Formula, Space group, Case, Method, Remark, Result
amorphous Ga-Zn oxide (Ga:Zn = 2:1), -, "Zn atom (neighbours O at 1.93, 1.95 and 2.04 Å; H at 1.92 Å; nearest metal Zn at 2.95 Å; 1.92 Å from the defect) at an O vacancy holding one H (charge 0; as H on metal; the missing O was bonded to 2 Ga and 1 Zn; nearest metals Zn at 1.9 Å, Ga at 2.0 Å, Ga at 2.5 Å, Ga at 2.7 Å and Ga at 3.2 Å)", r2SCAN, not checked against measurements; a learned potential made the glass; the isotropic part lacks core polarization; this form is never the stable one in HSE06, isotropic ⁶⁷Zn hyperfine coupling 21.1 MHz; principal ⁶⁷Zn hyperfine value (smallest in size) 18.9 MHz; principal ⁶⁷Zn hyperfine value (middle in size) 19.5 MHz; principal ⁶⁷Zn hyperfine value (largest in size) 24.8 MHz
zincblende ZnS, F4̄3m, "P replacing S (P_{S}), global-minimum configuration found for each charge state", DD-r2SCAN, not checked against measurements, transition level above valence band (+1/0) 0.62 eV; pressure coefficient of the transition level's height above the valence band (+1/0) -87 meV/GPa; pressure coefficient of the transition level's depth below the conduction band (+1/0) 148 meV/GPa
a-Al₂O₃ functionalized with OH at 7.2 groups/nm², -, "surface O atom (bonded to H and 2 Al; donating an H bond to O; 2.5 Å below the adsorbate-free surface's top heavy atom) beside reacted AlMe3 (split into C2H6Al (on O) and CH3 (on Al)), adsorption density 0.90 nm⁻²", r2SCAN+rVV10, "one small patch, and a learned potential made the glass; the surface is metastable, as it has a lower form; other products may be lower", bond length O-H 1.00 Å; bond length O-Al 1.80 Å; hydrogen-bond length from H to its acceptor (donated to O) 1.77 Å
gaseous isoprene, -, "name: 2-methyl-1,3-butadiene", ωB97M-V//ωB97X-D3(BJ), -, change in the cation's energy on relaxing from the neutral's geometry -0.17 eV